Simulation summary

| compound | space group | case | method | remark | result |
|---|---|---|---|---|---|
| delta′-niobium mononitride | P63/mmc, #194 | strained +2.25% in shear between [0001] and [1-100] | r2SCAN-L | - | average DOS within approximately ±0.2 eV of the Fermi level 0.194 states/eV per atom; mean Fermi speed 4.232 10⁵ m/s; E_strain 3.403 meV/atom; shear stress component 4.517 GPa |
| ScRuAl5 | P4/mmm, #123 | - | rMS-RPBEl | - | average DOS within approximately ±0.2 eV of the Fermi level 0.371 states/eV per atom |
| NbW3Mo | Fmm2 | +3% uniaxial strain along [010] | OFR2 | - | average DOS within approximately ±0.2 eV of the Fermi level 0.458 states/eV per atom |
| Co2CuAl3 | P4/mmm, #123 | biaxially strained by -0.75% in the (100) plane | AM05 | - | average DOS within approximately ±0.2 eV of the Fermi level 0.421 states/eV per atom; E_strain 1.200 meV/atom; direction-averaged in-plane stress σ_ip (positive for tension) -2.138 GPa |
| Y2AsTe | R-3m, #166 | - | PBEsol | doubtful | average DOS within approximately ±0.2 eV of the Fermi level 0.371 states/eV per atom; mean Fermi speed 6.215 10⁵ m/s |
| Mn2Mo3Pt2Ni3 | P4/mmm, #123 | - | PBEsol | - | average DOS within approximately ±0.2 eV of the Fermi level 0.877 states/eV per atom; spin polarisation near the Fermi level -5.82 % |
| Ir4MgZnAl2 | I4/mmm, #139 | - | MS1 | - | average DOS within approximately ±0.2 eV of the Fermi level 0.317 states/eV per atom |
| Al4N2AsSb | P3m1, #156 | external pressure of 10 GPa | LDA | - | average DOS within approximately ±0.2 eV of the Fermi level 0.255 states/eV per atom |
| Mo2Hf2C3 | R3m, #160 | - | SG4 | - | average DOS within approximately ±0.2 eV of the Fermi level 0.504 states/eV per atom |
| GeSi7C2 | R3m, #160 | biaxially strained by -1.5% in the (11-20) plane | GFN1-xTB (tight binding) | - | average DOS within approximately ±0.2 eV of the Fermi level 0.070 states/eV per atom |
| quaternary Heusler MnFeCoGa | - | (001) plane strained biaxially by +1.5%, remaining dimensions unchanged | OFR2 | - | average DOS within approximately ±0.2 eV of the Fermi level 1.245 states/eV per atom; mean Fermi speed 1.684 10⁵ m/s; spin polarisation near the Fermi level -30.15 %; largest local spin magnetic moment μ_spin 2.540 μ_B |
| LuNi5 | P6/mmm, #191 | - | PBEsol | - | average DOS within approximately ±0.2 eV of the Fermi level 1.081 states/eV per atom; spin polarisation near the Fermi level -17.81 %; largest local spin magnetic moment μ_spin 0.332 μ_B |
| CsKGa2Pb2 | P4mm, #99 | - | PBEsol | doubtful: the k-mesh, or the interpolation on it, may be too coarse | average DOS within approximately ±0.2 eV of the Fermi level 0.289 states/eV per atom |
| Rh7Ag | Fm-3m, #225 | - | PBEsol | - | average DOS within approximately ±0.2 eV of the Fermi level 1.563 states/eV per atom |
| SrCa3Rh2Ag2N2 | Fmmm | - | OFR2 | - | average DOS within approximately ±0.2 eV of the Fermi level 0.400 states/eV per atom |
| Ru3Si | Fm-3m | - | HSE06 | - | average DOS within approximately ±0.2 eV of the Fermi level 0.399 states/eV per atom; spin polarisation near the Fermi level 74.89 %; largest local spin magnetic moment μ_spin 2.141 μ_B |
| HfTi3CrC5 | R3m, #160 | - | MS2 | doubtful: the average over energy may be far from the value at the Fermi level itself, and can even change the other way | average DOS within approximately ±0.2 eV of the Fermi level 0.317 states/eV per atom |
| BaSrRu2O6 | Imm2, #44 | +1.5% uniaxial deformation along [001] | PBEsol | - | average DOS within approximately ±0.2 eV of the Fermi level 0.503 states/eV per atom; spin polarisation near the Fermi level -8.35 %; largest local spin magnetic moment μ_spin 1.171 μ_B; E_strain 1.821 meV/atom; uniaxial stress (tension positive) 3.198 GPa |
| Sr2FeZnO6 | Fm-3m, #225 | external pressure of 9 GPa | WC | - | average DOS within approximately ±0.2 eV of the Fermi level 0.427 states/eV per atom; spin polarisation near the Fermi level -79.51 %; largest local spin magnetic moment μ_spin 2.314 μ_B |
| Sc2ZrPd | P4/mmm | - | vdW-DF-cx | - | average DOS within approximately ±0.2 eV of the Fermi level 1.108 states/eV per atom; mean Fermi speed 3.051 10⁵ m/s; Voigt–Reuss–Hill shear modulus 45.71 GPa; Young's modulus E in the Hill approximation 118.2 GPa; C11 163.5 GPa; C12 63.84 GPa |
| Zr2I4BrCl | Pm, #6 | external pressure of 3 GPa | r2SCAN+D3(BJ) | - | average DOS within approximately ±0.2 eV of the Fermi level 0.213 states/eV per atom |
| AgRu7 | Fm-3m | on the lattice of AgAl7 | revTPSS | - | average DOS within approximately ±0.2 eV of the Fermi level 1.629 states/eV per atom |
| TiV5C4 | P4/m | - | BLYP | - | average DOS within approximately ±0.2 eV of the Fermi level 0.542 states/eV per atom |
| Ag | Im-3m | +3.6% uniaxial strain along [001] | HSE12s | - | average DOS within approximately ±0.2 eV of the Fermi level 0.242 states/eV per atom; mean Fermi speed 16.00 10⁵ m/s |
| Pt3Ni4Sn | C2/m, #12 | - | optPBE-vdW | - | average DOS within approximately ±0.2 eV of the Fermi level 1.321 states/eV per atom |
| PdPt5 | C2/m, #12 | external pressure of 5 GPa | PBEsol | - | average DOS within approximately ±0.2 eV of the Fermi level 1.720 states/eV per atom |
| Mo2Ga2C | P63/mmc, #194 | - | BEEF-vdW | - | average DOS within approximately ±0.2 eV of the Fermi level 0.429 states/eV per atom |
| Mn6ZnGe | P-6m2 | - | HSE06 | - | average DOS within approximately ±0.2 eV of the Fermi level 0.409 states/eV per atom; spin polarisation near the Fermi level -43.89 %; largest local spin magnetic moment μ_spin 3.442 μ_B |
| In5AsSb4 | R-3m, #166 | - | r2SCAN | - | average DOS within approximately ±0.2 eV of the Fermi level 0.608 states/eV per atom |
| BaSrHg2Sb2 | P-3m1 | at 6 GPa | WC | - | average DOS within approximately ±0.2 eV of the Fermi level 0.307 states/eV per atom |
| lutetium polonide | P63/mmc, #194 | - | PBEsol | - | average DOS within approximately ±0.2 eV of the Fermi level 0.705 states/eV per atom; Voigt–Reuss–Hill shear modulus 26.89 GPa; Young's modulus E in the Hill approximation 69.79 GPa; C11 86.59 GPa; C12 39.61 GPa; C13 42.76 GPa |
| Sc5Sb4S | Immm, #71 | -2.4% uniaxial deformation along [010] | LDA | - | average DOS within approximately ±0.2 eV of the Fermi level 0.284 states/eV per atom |